tetragonal Au3Cd4 (I4/mmm) by r2SCAN => density of states within about 0.2 eV of the Fermi level 0.304 states/eV per atom
Pt2AgNiSi4 (Pm) by SCAN => density of states within about 0.2 eV of the Fermi level 0.314 states/eV per atom